Computed values

* molybdenite (molybdenum(IV) sulfide) (P63/mmc, hexagonal), oxygen atom occupying a sulfur lattice site paired with an interstitial hydrogen atom, 2H polytype, at the measured lattice, charge 0, Cs symmetry, local vibrational mode: the 4th highest of 4: r2SCAN (remark: may lie within the host's longitudinal optical band) share of the mode's kinetic energy (on the defect's O) 0.63, share of the mode's kinetic energy (on a Mo 2.15 Å from the defect's O, the higher in share of 2 such) 0.08, share of the mode's kinetic energy (on a Mo 2.15 Å from the defect's O, the lower in share of 2 such) 0.08, share of the mode's kinetic energy (on the defect's H) 0.03, angle of the motion from the c axis (for the defect's O) 24 degrees
* rhombohedral Al2O3 (aluminium oxide) (R-3c, rhombohedral), cleavage along the (01-11) plane, corundum-type structure, a corrugated cut whose sides interlock by 0.44 Å, with O outermost on both sides: r2SCAN (remark: this cut was chosen for its relaxed work, and a flat one may break fewer bonds) density of broken bonds 21.6 per nm²
* Ru(0001) (clean), band of the antisymmetric N-C stretch of CH3 bonded to N (mixed with the rock of CH3 bonded to N; the 2nd highest in wavenumber of 3 such; one mode per cell) at the reacting site after the step Ti(NMe2)4 → Ti(NMe2)3* + NMe2*, in-plane cell area of 1.0 nm²: r2SCAN+rVV10 (remark: such values missed their lab check in r2SCAN+rVV10; the product may have lower forms) harmonic wavenumber 1128 cm-1
* V_Ga near the interface of an Al2O3 layer on the As-terminated In0.5Ga0.5As(001) surface, in In0.5Ga0.5As, 2.4 Å off interface 2, lower face (001) of In0.5Ga0.5As terminated by As against Al2O3, bonded to 4 As: TASK (remark: one site in one model; a metastable level in HSE06; not converged with the cell's size; the same calculation in HSE06 missed its lab check) transition level above valence band of In0.5Ga0.5As (-2/-3) 0.41 eV
* polar orthorhombic hafnium dioxide (Pca21, orthorhombic), tantalum atom occupying a hafnium lattice site paired with an yttrium atom occupying a hafnium lattice site, charge -1, spin 1/2, about C1 symmetry, nucleus: O with 3 Hf at 2.13 to 2.25 Å and 1 Ta at 2.14 Å, 2.14 Å from the atom with the most spin: HSE06 (remark: the electron may be partly the host's own) principal ¹⁷O hyperfine value (smallest in size) 4.33 MHz, principal ¹⁷O hyperfine value (middle in size) 5.34 MHz, principal ¹⁷O hyperfine value (largest in size) -5.72 MHz, core-polarization part of the isotropic ¹⁷O hyperfine coupling 1.37 MHz
* the reaction Al(CH3CH(CH2)CH3)(EtCp)* → Al(EtCp)* + CH3CH(CH2)CH3* on Al/Ru-terminated RuAl(110): harmonic transition-state theory on optB88-vdW//rev-vdW-DF2 (remark: the same calculation in rev-vdW-DF2 missed its lab check on barriers; an adsorbate's ring lies on the surface, and has nearly left its metal) log10 of the forward rate constant in s⁻¹ (200 °C) 5.8, log10 of the forward rate constant in s⁻¹ (300 °C) 6.9, log10 of the forward rate constant in s⁻¹ (400 °C) 7.7
* β-Si3N4(0001) with 6.0 NH2 and 6.0 NH per nm², intact adsorbed Si(OEt)4, coverage 0.67 per nm²: r2SCAN on r2SCAN+rVV10 geometries shift of the vacuum level by the adsorbate (relative to the adsorbate-free surface) -0.11 eV
* tetragonal ZrO2:Sr,Ta (P42/nmc, 6.25% Sr and 12.5% Ta relative to all cations), cell and ions relaxed to zero stress, single Zr26Ta4Sr2O64 SQS cell: r2SCAN (remark: the same calculation in r2SCAN+rVV10 missed its lab check; the tetragonal cell is distorted, and is tetragonal only on average) mean static permittivity (at fixed strain) 37.2, lowest principal static permittivity (at fixed strain) 19.4, middle principal static permittivity (at fixed strain) 37.4, highest principal static permittivity (at fixed strain) 54.7
* amorphous phase of In-Ga-Zn-O with 3:2:1 cation stoichiometry, In atom (bonded to 5 O at 2.11 to 2.15 Å), pristine structure from quench run 3: r2SCAN with semicore states (remark: such values missed their lab check, which had only other elements; a learned potential made the glass) quadrupole coupling C_Q of ¹¹⁵In -182 MHz
* rutile germanium oxide, chromium atom occupying a germanium lattice site, ground-state configuration in each charge state: r2SCAN (remark: one charge would lose its carrier to a band; not checked against measurements) transition level above valence band (+1/0) -0.01 eV, pressure coefficient of the transition level's height above the valence band (+1/0) 2 meV/GPa, pressure coefficient of the transition level's depth below the conduction band (+1/0) 49 meV/GPa
* AlN (aluminium nitride), boron atom occupying an aluminum lattice site paired with a vacancy on the aluminum sublattice, charge -3, C1 symmetry, local vibrational mode: the only one, mainly a stretch of N-B: r2SCAN (remark: the structure may be metastable in r2SCAN) harmonic wavenumber 982 cm-1, harmonic wavenumber (¹⁰B in place of ¹¹B at the defect's B) 1002 cm-1, harmonic wavenumber (¹⁵N in place of ¹⁴N at an N 1.50 Å from the defect's B) 969 cm-1
* structurally distorted (100)-oriented cubic TaN with a bare surface, surface Ta atom (bonded to 5 N, and to N of the adsorbate; 0.4 Å below the adsorbate-free surface's top heavy atom; one of 2 alike) beside intact adsorbed W(NtBu)2(NMe2)2, adsorption density 0.65 nm⁻²: r2SCAN ΔSCF on r2SCAN+rVV10 geometries (remark: its lab check passed, but had no case like this; the thin slab distorts; the surface is metastable, as it has a lower form; the slab is probably too thin, so it may be 0.4 eV off; its calibration, in a metal, may not carry over; at best metastable, as a reacted form is lower; a bond of the surface opens) core-level Ta 4f7/2 binding energy (from the Fermi level, calibrated to one measured line) 23.89 eV